CuAlTe2 (I-42d), temperature: 300 by DFT (PBEsol) => lattice thermal conductivity in its best direction at 300 K by the Boltzmann equation in PBEsol 11.81 W/(m K), mean lattice thermal conductivity with one isotope of each element at 300 K by the Boltzmann equation in PBEsol 12.00 W/(m K), share of the heat-carrying phonons' scattering that is by four-phonon collisions at 300 K by the Boltzmann equation in PBEsol 18.5 %, free path beyond which half of the heat is carried at 300 K by the Boltzmann equation in PBEsol 267.7 nm, lattice thermal conductivity along a at 300 K by the Boltzmann equation in PBEsol 11.81 W/(m K), lattice thermal conductivity along b at 300 K by the Boltzmann equation in PBEsol 11.81 W/(m K) [expt.: thermal conductivity 0.0325 W/(cm K) (chalcopyrite)]
Mg<sub>3</sub>ZnSe<sub>4</sub> (P-43m), temperature: 300 by DFT (PBEsol) => lattice thermal conductivity in its best direction at 300 K by the Boltzmann equation in PBEsol 12.44 W/(m K), mean lattice thermal conductivity with one isotope of each element at 300 K by the Boltzmann equation in PBEsol 13.06 W/(m K), share of the heat-carrying phonons' scattering that is by four-phonon collisions at 300 K by the Boltzmann equation in PBEsol 17.0 %, free path beyond which half of the heat is carried at 300 K by the Boltzmann equation in PBEsol 116.3 nm, lattice thermal conductivity along a at 300 K by the Boltzmann equation in PBEsol 12.44 W/(m K), lattice thermal conductivity along b at 300 K by the Boltzmann equation in PBEsol 12.44 W/(m K)
wurtsalt ZnZrN2 (P3m1), temperature: 300 by DFT (PBEsol) => lattice thermal conductivity in its best direction at 300 K by the Boltzmann equation in PBEsol 8.76 W/(m K), mean lattice thermal conductivity with one isotope of each element at 300 K by the Boltzmann equation in PBEsol 8.25 W/(m K), share of the heat-carrying phonons' scattering that is by four-phonon collisions at 300 K by the Boltzmann equation in PBEsol 9.1 %, free path beyond which half of the heat is carried at 300 K by the Boltzmann equation in PBEsol 20.7 nm, lattice thermal conductivity along a at 300 K by the Boltzmann equation in PBEsol 8.76 W/(m K), lattice thermal conductivity along b at 300 K by the Boltzmann equation in PBEsol 8.76 W/(m K)
Hg<sub>2</sub>GeSiP<sub>4</sub> (I-4), temperature: 300 by DFT (PBEsol) => lattice thermal conductivity in its best direction at 300 K by the Boltzmann equation in PBEsol 3.27 W/(m K), mean lattice thermal conductivity with one isotope of each element at 300 K by the Boltzmann equation in PBEsol 3.12 W/(m K), share of the heat-carrying phonons' scattering that is by four-phonon collisions at 300 K by the Boltzmann equation in PBEsol 25.7 %, free path beyond which half of the heat is carried at 300 K by the Boltzmann equation in PBEsol 108.7 nm, lattice thermal conductivity along a at 300 K by the Boltzmann equation in PBEsol 3.27 W/(m K), lattice thermal conductivity along b at 300 K by the Boltzmann equation in PBEsol 3.27 W/(m K)
Ag2ZnSnTe4 (I-4), temperature: 300 by DFT (PBEsol) (remark: without scattering by electrons) => lattice thermal conductivity in its best direction at 300 K by the Boltzmann equation in PBEsol 2.23 W/(m K), mean lattice thermal conductivity with one isotope of each element at 300 K by the Boltzmann equation in PBEsol 2.24 W/(m K), lattice thermal conductivity along a at 300 K by the Boltzmann equation in PBEsol 2.23 W/(m K), lattice thermal conductivity along b at 300 K by the Boltzmann equation in PBEsol 2.23 W/(m K), lattice thermal conductivity along c at 300 K by the Boltzmann equation in PBEsol 2.23 W/(m K)
ilmenite-type CaSnO<sub>3</sub>, temperature: 300, grain: 20 by DFT (PBEsol) => lattice thermal conductivity in its best direction at 300 K by the Boltzmann equation in PBEsol 12.25 W/(m K), mean lattice thermal conductivity with one isotope of each element at 300 K by the Boltzmann equation in PBEsol 11.13 W/(m K), share of the heat-carrying phonons' scattering that is by four-phonon collisions at 300 K by the Boltzmann equation in PBEsol 4.0 %, free path beyond which half of the heat is carried at 300 K by the Boltzmann equation in PBEsol 67.5 nm, lattice thermal conductivity along a at 300 K by the Boltzmann equation in PBEsol 12.25 W/(m K), lattice thermal conductivity along b at 300 K by the Boltzmann equation in PBEsol 12.25 W/(m K) [expt.: CaSnO3 (Pnma): thermal conductivity 0.03 W/(cm K) (337.4 K, specimen density 5.08 g/cm3, 0.57% water absorption, second run)]
Ti<sub>3</sub>SiO<sub>8</sub> (P-43m), temperature: 300, grain: 20 by DFT (PBEsol) => lattice thermal conductivity in its best direction at 300 K by the Boltzmann equation in PBEsol 3.82 W/(m K), mean lattice thermal conductivity with one isotope of each element at 300 K by the Boltzmann equation in PBEsol 3.82 W/(m K), share of the heat-carrying phonons' scattering that is by four-phonon collisions at 300 K by the Boltzmann equation in PBEsol 9.5 %, free path beyond which half of the heat is carried at 300 K by the Boltzmann equation in PBEsol 3.1 nm, lattice thermal conductivity along a at 300 K by the Boltzmann equation in PBEsol 3.82 W/(m K), lattice thermal conductivity along b at 300 K by the Boltzmann equation in PBEsol 3.82 W/(m K)
Cd<sub>3</sub>MnTe<sub>4</sub> (I-42m), temperature: 300 by DFT (PBEsol) (remark: without scattering by spins) => lattice thermal conductivity in its best direction at 300 K by the Boltzmann equation in PBEsol 4.38 W/(m K), mean lattice thermal conductivity with one isotope of each element at 300 K by the Boltzmann equation in PBEsol 4.34 W/(m K), lattice thermal conductivity along a at 300 K by the Boltzmann equation in PBEsol 4.38 W/(m K), lattice thermal conductivity along b at 300 K by the Boltzmann equation in PBEsol 4.38 W/(m K), lattice thermal conductivity along c at 300 K by the Boltzmann equation in PBEsol 4.15 W/(m K)
MgHg<sub>2</sub>CdTe<sub>4</sub> (I-42m), temperature: 300, grain: 20 by DFT (PBEsol) => lattice thermal conductivity in its best direction at 300 K by the Boltzmann equation in PBEsol 1.15 W/(m K), mean lattice thermal conductivity with one isotope of each element at 300 K by the Boltzmann equation in PBEsol 1.06 W/(m K), share of the heat-carrying phonons' scattering that is by four-phonon collisions at 300 K by the Boltzmann equation in PBEsol 33.1 %, free path beyond which half of the heat is carried at 300 K by the Boltzmann equation in PBEsol 55.6 nm, lattice thermal conductivity along a at 300 K by the Boltzmann equation in PBEsol 1.15 W/(m K), lattice thermal conductivity along b at 300 K by the Boltzmann equation in PBEsol 1.15 W/(m K)
Ba<sub>2</sub>ZnGe<sub>2</sub>O<sub>7</sub> (P-42<sub>1</sub>m), temperature: 300 by DFT (PBEsol) => lattice thermal conductivity in its best direction at 300 K by the Boltzmann equation in PBEsol 2.00 W/(m K), mean lattice thermal conductivity with one isotope of each element at 300 K by the Boltzmann equation in PBEsol 1.88 W/(m K), share of the heat-carrying phonons' scattering that is by four-phonon collisions at 300 K by the Boltzmann equation in PBEsol 14.9 %, free path beyond which half of the heat is carried at 300 K by the Boltzmann equation in PBEsol 35.9 nm, lattice thermal conductivity along a at 300 K by the Boltzmann equation in PBEsol 2.00 W/(m K), lattice thermal conductivity along b at 300 K by the Boltzmann equation in PBEsol 2.00 W/(m K)
Ag<sub>2</sub>AlBS<sub>4</sub> (I-4), temperature: 300 by DFT (PBEsol) => lattice thermal conductivity in its best direction at 300 K by the Boltzmann equation in PBEsol 1.32 W/(m K), mean lattice thermal conductivity with one isotope of each element at 300 K by the Boltzmann equation in PBEsol 1.27 W/(m K), share of the heat-carrying phonons' scattering that is by four-phonon collisions at 300 K by the Boltzmann equation in PBEsol 29.1 %, free path beyond which half of the heat is carried at 300 K by the Boltzmann equation in PBEsol 6.0 nm, lattice thermal conductivity along a at 300 K by the Boltzmann equation in PBEsol 1.32 W/(m K), lattice thermal conductivity along b at 300 K by the Boltzmann equation in PBEsol 1.32 W/(m K)
CdBe<sub>2</sub>Te<sub>3</sub> (Cc), temperature: 300 by DFT (PBEsol) => lattice thermal conductivity in its best direction at 300 K by the Boltzmann equation in PBEsol 8.74 W/(m K), mean lattice thermal conductivity with one isotope of each element at 300 K by the Boltzmann equation in PBEsol 8.33 W/(m K), share of the heat-carrying phonons' scattering that is by four-phonon collisions at 300 K by the Boltzmann equation in PBEsol 9.5 %, free path beyond which half of the heat is carried at 300 K by the Boltzmann equation in PBEsol 262.4 nm, lattice thermal conductivity along a at 300 K by the Boltzmann equation in PBEsol 8.43 W/(m K), lattice thermal conductivity along b at 300 K by the Boltzmann equation in PBEsol 7.50 W/(m K)